## TaPt3 (space group P21/m), crystal structure from r²SCAN, cell edges a, b, c in order of increasing length
r2SCAN + Boltzmann transport with a constant mean free path results
remark: this method missed its lab check; so anisotropic that a polycrystal's value can lie far from the mean
apparent carrier density from the size of the mean Hall coefficient at 295 K: 1.23 ×10²² cm⁻³
Hall mobility at 295 K per nm of mean free path: 1.82 cm²/(V s)

## Ca3Ni7B2 (space group R-3m), r2SCAN-relaxed structure
r2SCAN + Boltzmann transport with a constant mean free path results
remark: this method missed its lab check; the bands' parts of the mean Hall coefficient nearly cancel, so unequal scattering could change even its sign; so anisotropic that a polycrystal's value can lie far from the mean
apparent carrier density from the size of the mean Hall coefficient at 295 K: 0.775 ×10²² cm⁻³
Hall mobility at 295 K per nm of mean free path: 2.26 cm²/(V s)